Task: estimate the r2SCAN result for Ge_{P} in trigonal Al6N5P (space group P31m) (on 1 of 6 sublattice sites).
Answer: lattice parameter along the a axis 5.606 Å, c lattice constant 5.178 Å, avg. dopant–NN distance (4 neighbors) 2.367 Å and ΔV_atom/V_atom 0.449 %

Task: estimate the r2SCAN result for orthorhombic CuPt6Co4Fe (space group Pmm2) (remark: doubtful: the k-mesh, or the interpolation on it, may be too coarse).
Answer: lattice parameter along the a axis 2.709 Å

Task: estimate the r2SCAN result for monoclinic SnGaInAu3 (space group P21/m).
Answer: lattice parameter along the a axis 7.742 Å, lattice constant b 3.991 Å and c lattice constant 7.918 Å

Q: What does rVV10 give for γ-InSe (space group R3m)?
A: The lattice parameter along the a axis is 4.130 Å and the c lattice constant is 25.00 Å.
As measured, it has a = 4 Å (rhombohedral, X-ray diffraction).

Q: What does r2SCAN give for HfPtPd2 (space group I4/mmm)?
A: The lattice parameter along the a axis is 3.974 Å, the c lattice constant is 8.108 Å, the mass density is 15.21 g/cm3, the average nearest-neighbour interatomic distance is 2.810 Å and the minimum interatomic distance is 2.810 Å.

Q: What does r2SCAN give for orthorhombic TaHfSi (space group Ima2)?
A: The lattice parameter along the a axis is 5.132 Å, the lattice constant b is 6.335 Å, the c lattice constant is 6.322 Å, the mass density is 12.52 g/cm3, the average nearest-neighbour interatomic distance is 2.652 Å and the average nearest-neighbor distance around Si (CN = 10) is 2.675 Å.

Q: What does PBEsol give for hexagonal CuCo4 (space group P-6m2)?
A: The lattice parameter along the a axis is 2.461 Å and the c lattice constant is 20.12 Å.

Task: estimate the r2SCAN result for RhPt2Bi4 (space group C2/m).
Answer: lattice parameter along the a axis 13.29 Å, lattice constant b 4.173 Å, c lattice constant 7.131 Å, mass density 13.00 g/cm3, average nearest-neighbour interatomic distance 2.770 Å and β (conventional cell) 120.9 deg